Simulation summary

Hf(OEt)4 adsorbed on β-Si3N4(0001) with 6.0 F and 6.0 NH per nm², coverage 0.67 per nm², intact
functional: ωB97M-V//r2SCAN+rVV10
remark: not checked against measurements; counts from the monomer, though the vapour can be largely dimers
ΔE_ads (negative means binding): -1.10 eV

polar orthorhombic (Pca21) ZrO2 with Sr on 3.12% of the cation sites and compensating vacancies on 1.56% of the O sites, (001) film at -3% biaxial strain, one quasi-random Zr31SrO63 cell, uniform polarization reversal with the polar and spacer layers swapping roles
functional: HSE06 on r2SCAN+rVV10 geometries
remark: not checked against measurements
barrier height for polarization switching: 50.1 meV per formula unit